Calculated properties

Compound & Case & Functional & Mean bond length of Zr [Å] \\
\hline
t-ZrO2:In (P42/nmc) with 6.25% In on the cation sublattice and 1.56% charge-compensating V_O on the O sublattice & clamped to the polar phase's (111) plane at -2% biaxial strain, in its own lowest orientation, one quasi-random Zr30In2O63 cell & r2SCAN+rVV10 & 2.146 \\